[RPBE] interstitial C at the asymmetric 104° grain boundary (2 -3 5)/(-1 0 -1) in MnP-type NiSi, site ranked 2 of 147 from the most stable by a learned potential, 0.79 solute atoms per nm² (remark: not checked against measurements; may depend on the cell's size): ΔE_seg relative to the lowest-energy bulk site in NiSi (negative values favor segregation) = -1.48 eV